Computed values

| formula | space group | system | functional | length of the shortest N–Ga bond at the defect center in a supercell of 64 lattice sites with single-k-point sampling [angstrom] | average distance between the defect O and its 3 neighbouring Ga atoms in a supercell of 64 lattice sites sampled at a single k-point [angstrom] |
|---|---|---|---|---|---|
| zinc-blende gallium(III) arsenide | F-43m | defect pair of N on the As site and O on the As site, defect charge +1, Cs point symmetry | HSE06 at r²SCAN's lattice | 1.965 | 2.011 |